Simulation summary

## AsCoFe (P6̄2m, #189)
r²SCAN results
magnetization M: 0.00 Bohr magnetons per atom

## Cl₂FOTc (Immm, #71)
vdW-DF3-opt2 results
remark: the magnetic order is undecided
magnetization M: 0.27 Bohr magnetons per atom

## ilmenite O₃SnZn
r²SCAN results
magnetization M: 0.00 Bohr magnetons per atom

## Cl₅PbY (P6₃/mmc, #194)
r2SCAN+rVV10 results
magnetization M: 0.00 Bohr magnetons per atom

## O₆Tm₃Y (R3, #146)
GGA-PBE results
remark: 4f moments left out
magnetization M: 0.00 Bohr magnetons per atom

## K2VAs2 (Ibam)
r²SCAN results
magnetization M: 0.00 Bohr magnetons per atom

## RbLiCl2 (Cmcm)
GGA-PBE results
magnetization M: 0.00 Bohr magnetons per atom

## Hg₄Li₂O₃ (Fmm2, #42)
r²SCAN results
magnetization M: 0.00 Bohr magnetons per atom